Simulation summary

Calculations on Nb2Re2Fe3 [P6/mmm] with r2SCAN meta-GGA yield a ρ of 12.11 g/cm3, an E_coh per atom of 6.07 eV per atom and a D(E_F) of 0.585 per eV per atom.
Calculations on rhombohedral yttrium manganese telluride Y3Mn3Te8 [R-3m] with DFT (PBE) yield a maximum local moment m_max of 4.16 μB, a μ_0M_s of 0.10 T, an abs(P(E_F)) of 94 % and an E(lowest non-FM order) − E(FM) of -7.5 meV per magnetic atom.
Calculations on orthorhombic lithium vanadium chloride LiV2Cl5 [C2221] with r2SCAN+U yield a magnetic moment per atom of 0.00 μ_B/atom.
Calculations on rhombohedral F6 Mg1 Si1 [R-3] with G0W0@r2SCAN, before the exciton yield a theoretical QP gap E_g (G₀W₀, no e–h interaction) of 13.70 eV.